[r²SCAN] ordered Mg₀.₁₂₅Cd₀.₃₇₅Hg₀.₅Se (space group C2) (remark: doubtful: it includes the strain energy of another functional's geometry): enthalpy of formation = -0.5 eV atom⁻¹